Calculated properties

| formula | space group | case | method | mean atomic volume [Å3/atom] |
|---|---|---|---|---|
| GaAl2B2Sb5 | R3m | R3m order with 40% unlike pairs | PBEsol | 24.4 |
| TiPtS3Te | P3m1, No. 156 | - | BEEF-vdW | 23.2 |